Simulation summary

Calculations on W_4 cluster on α-cristobalite SiO2(101) with 4.9 single silanols per nm² (best structure from the search, no reaction with the substrate) with r²SCAN+rVV10 (remark: this method missed its lab check; may include a change of the surface itself; rests on an intact structure that is metastable against reacting with the surface) yield a cluster binding energy per atom vs. separated adatoms on the surface (positive = bound) of 3.72 eV, a binding energy of one atom to the rest of the adsorbed cluster, relative to an isolated adatom (positive if bound) of 5.68 eV, an energy per atom above the bulk-metal reference of 4.39 eV, a binding energy per atom relative to free atoms (positive = bound) of 3.96 eV and a dissociation energy into adsorbed 2-atom and 2-atom clusters of 5.67 eV.
With HSE06+D3(BJ)//r²SCAN+rVV10, we obtain for an adsorbed antimony cluster of 4 atoms on clean monoclinic HfO2(-111) (best structure from the search, no reaction with the substrate) (remark: the same calculation in r2SCAN+rVV10 missed its lab check) a cluster binding energy per atom vs. separated adatoms on the surface (positive = bound) of 1.27 eV, a binding energy per atom relative to free atoms (positive = bound) of 2.65 eV and a dissociation energy into adsorbed 2-atom and 2-atom clusters of 1.48 eV.
Calculations on Co 3-atom cluster supported on TiN(111) with a complete O layer occupying the next layer of N sites (best structure from the search, no reaction with the substrate) with r²SCAN+rVV10 (remark: this method missed its lab check; rests on an intact structure that is metastable against reacting with the surface; an idealized termination) yield a cluster binding energy per atom vs. separated adatoms on the surface (positive = bound) of -0.04 eV, a binding energy of one atom to the rest of the adsorbed cluster, relative to an isolated adatom (positive if bound) of 0.23 eV and a binding energy per atom relative to free atoms (positive = bound) of 2.82 eV.
With rev-vdW-DF2, we obtain for Zn ad-cluster of 2 atoms on Si(111) with full H termination, one H to each top Si atom (best structure from the search, no reaction with the substrate) (remark: the same calculation in r2SCAN+rVV10 missed its lab check) a cluster binding energy per atom vs. separated adatoms on the surface (positive = bound) of 0.03 eV, a binding energy of one atom to the rest of the adsorbed cluster, relative to an isolated adatom (positive if bound) of 0.06 eV, an energy per atom above the bulk-metal reference of 0.97 eV and a binding energy per atom relative to free atoms (positive = bound) of 0.13 eV.
With RPBE, we obtain for a cluster of 3 Cu atoms on Ru(0001) precovered with 0.25 ML of O at hcp sites in a (2×2) pattern (best structure from the search, no reaction with the substrate) (remark: the same calculation in r2SCAN+rVV10 missed its lab check) a cluster binding energy per atom vs. separated adatoms on the surface (positive = bound) of 0.16 eV, a binding energy of one atom to the rest of the adsorbed cluster, relative to an isolated adatom (positive if bound) of 0.36 eV, an energy per atom above the bulk-metal reference of 0.57 eV and a binding energy per atom relative to free atoms (positive = bound) of 2.47 eV.
Calculations on Ni_2/MgO(100) (clean surface) (best structure from the search, no reaction with the substrate) with rev-vdW-DF2 (remark: the same calculation in r2SCAN+rVV10 missed its lab check) yield a cluster binding energy per atom vs. separated adatoms on the surface (positive = bound) of 0.57 eV, a binding energy of one atom to the rest of the adsorbed cluster, relative to an isolated adatom (positive if bound) of 1.14 eV and an energy per atom above the bulk-metal reference of 2.50 eV.
With DFT-PBEsol, we obtain for a 2-atom Ru cluster on θ-TaN(0001), with a full layer of NH in the places of the next N (lowest form found, unreacted with the surface) (remark: the same calculation in r2SCAN+rVV10 missed its lab check; rests on an intact structure that is metastable against reacting with the surface; an idealized termination) a cluster binding energy per atom vs. separated adatoms on the surface (positive = bound) of 0.17 eV, a binding energy of one atom to the rest of the adsorbed cluster, relative to an isolated adatom (positive if bound) of 0.34 eV, an energy per atom above the bulk-metal reference of 3.93 eV and a binding energy per atom relative to free atoms (positive = bound) of 3.84 eV.
Calculations on a cluster of 5 gold atoms on an octahedrally coordinated (1T) HfS2 monolayer (best structure from the search, no reaction with the substrate) with rev-vdW-DF2 (remark: the same calculation in r2SCAN+rVV10 missed its lab check; rests on an intact structure that is metastable against reacting with the surface) yield a cluster binding energy per atom vs. separated adatoms on the surface (positive = bound) of 1.08 eV and a binding energy of one atom to the rest of the adsorbed cluster, relative to an isolated adatom (positive if bound) of 1.53 eV.
With DFT-PBEsol, we obtain for Ag_2 supported on single-layer h-BN (best structure from the search, no reaction with the substrate) (remark: the same calculation in r2SCAN+rVV10 missed its lab check; a cluster changed between flat and heaped in this method) a cluster binding energy per atom vs. separated adatoms on the surface (positive = bound) of 1.06 eV, a binding energy of one atom to the rest of the adsorbed cluster, relative to an isolated adatom (positive if bound) of 2.11 eV, an energy per atom above the bulk-metal reference of 1.90 eV and a binding energy per atom relative to free atoms (positive = bound) of 1.18 eV.
With DFT-PBEsol, we obtain for a 5-atom palladium nucleus on the clean α-Al2O3(0001) surface (best structure from the search, no reaction with the substrate) (remark: the same calculation in r2SCAN+rVV10 missed its lab check) a cluster binding energy per atom vs. separated adatoms on the surface (positive = bound) of 1.10 eV, a binding energy of one atom to the rest of the adsorbed cluster, relative to an isolated adatom (positive if bound) of 1.21 eV, an energy per atom above the bulk-metal reference of 1.64 eV, a binding energy per atom relative to free atoms (positive = bound) of 2.81 eV and a dissociation energy into adsorbed 3-atom and 2-atom clusters of 2.47 eV.
With r²SCAN+rVV10, we obtain for a 3-atom Ru cluster on a free monolayer of MoS2, with one top S in 16 missing (lowest form found, unreacted with the surface) (remark: this method missed its lab check; each separated part has a vacancy of its own) a cluster binding energy per atom vs. separated adatoms on the surface (positive = bound) of -0.47 eV and a binding energy of one atom to the rest of the adsorbed cluster, relative to an isolated adatom (positive if bound) of -0.28 eV.
Calculations on adsorbed Co cluster of size n = 5 on Ta(110) (best structure from the search, no reaction with the substrate) with r²SCAN+rVV10 (remark: this method missed its lab check; its magnetic state differs between methods) yield a cluster binding energy per atom vs. separated adatoms on the surface (positive = bound) of 0.06 eV, a binding energy of one atom to the rest of the adsorbed cluster, relative to an isolated adatom (positive if bound) of 0.15 eV, a binding energy per atom relative to free atoms (positive = bound) of 4.71 eV and a dissociation energy into adsorbed 3-atom and 2-atom clusters of 0.26 eV.